DFT results

1. Ni3Ga (space group I4/mmm), ε_[110] = -0.75%, uniaxial: SOGGA11 volume 12 Å³/atom
2. ordered Ga2Sb1.5As3.5 (space group R3): r2SCAN volume 26 Å³/atom
3. TiPd5Si (space group P4/mmm): PBEsol volume 15 Å³/atom
4. RbTlCu4Cl4I2 (space group Pm): PET-MAD-S 1.6 (machine-learned potential) volume 27 Å³/atom